| Compound | Case | Theory | Remark | 298 K reaction enthalpy [eV] |
|---|---|---|---|---|
| reaction Mo(acac)3(g) + 3 BH3(g) → Mo(s) + 3 BH2OC(CH3)(CHC(CH3)(O))(g) + 3/2 H2(g) | acac: acetylacetonate | ωB97M(2) with measured sublimation enthalpies | the same calculation in ωB97M-V missed its lab check | -4.77 |
| the reaction 1/2 [ScI3]2(g) + 5/2 SiH3CH3(g) → ScSi(s) + 3/2 SiI2(g) + 5/2 H2(g) + 5/2 CH4(g) | - | CCSD(T) with measured sublimation enthalpies and rev-vdW-DF2's formation energy of the solid | - | 2.80 |
| reaction Ni(acac)2(g) + 8 O2(g) → Ni(s) + 10 CO2(g) + 7 H2(g) | acac: acetylacetonate | ωB97M-V with measured sublimation enthalpies | this method missed its lab check | -32.20 |
| the reaction Rh(C2H4)2Cp(g) + 5 NH3(g) → Rh(s) + 2 C2H4(g) + 5 HCN(g) + 15/2 H2(g) | - | ωB97M-V with measured sublimation enthalpies | this method missed its lab check | 8.24 |
| the reaction WOF4(g) + 2/3 CH3CH2OH(g) → W(s) + 1/3 CO2(g) + CO(g) + 4 HF(g) | - | CCSD(T) with measured sublimation enthalpies | - | 3.11 |
| reaction consuming 5 Mo(CO)₆(g) and 3 SiH₃N(CH₃)₂(g) and releasing 3 CH₃NCH₂(g), 30 CO(g) and 6 H₂(g) per Mo₅Si₃(s) formed | - | CCSD(T) with measured sublimation enthalpies and rev-vdW-DF2's formation energy of the solid | - | 13.05 |
| the reaction TiCpCl3(g) + 7/6 Si3H8(g) → TiSi2(s) + 3/2 SiCl2(g) + 5/2 C2H4(g) + 13/6 H2(g) | - | ωB97M-V with measured sublimation enthalpies and rev-vdW-DF2's formation energy of the solid | this method missed its lab check | 1.29 |
| the reaction Ni(CH2CHCH2)Cp(g) + 3/2 Si2H6(g) → NiSi2(s) + CpH(g) + SiH3CH2CHCH2(g) + 5/2 H2(g) | - | CCSD(T) with measured sublimation enthalpies and rev-vdW-DF2's formation energy of the solid | - | -2.18 |
| the reaction Ir(hfac)(CO)2(g) + 15/2 O3(g) → Ir(s) + 5/2 CF2O(g) + 9/2 CO2(g) + 15/2 O2(g) + HF(g) | hfac: hexafluoroacetylacetonate | ωB97M-V with measured sublimation enthalpies | this method missed its lab check | -31.32 |
| the reaction 3 Al(C2H5)3(g) + 2 NiCp(NO)(g) → Ni2Al3(s) + 2 CH2CHCHCH2(g) + 6 C2H4(g) + 3 C2H6(g) + 2 CO(g) + 1/2 H2(g) + N2(g) | - | ωB97M-V with measured sublimation enthalpies and rev-vdW-DF2's formation energy of the solid | this method missed its lab check | -5.57 |
| reaction ScCp3(g) + 3 Al(CH3)3(g) → Al3Sc(s) + 24/5 CpH(g) + 33/5 H2(g) | - | CCSD(T) with measured sublimation enthalpies and rev-vdW-DF2's formation energy of the solid | - | 6.09 |
| the reaction TaH3Cp2(g) + 2 SiCl4(g) + 25/6 H2(g) → TaSi2(s) + 10/3 CH3CCH(g) + 8 HCl(g) | - | ωB97M(2) with measured sublimation enthalpies and rev-vdW-DF2's formation energy of the solid | the same calculation in ωB97M-V missed its lab check | 9.88 |